Computed values

tetragonal CsHF2 | DFT-r2SCAN | in-plane (ab) electron effective mass: 0.47 m₀ | electron effective mass along the c axis: 0.69 m₀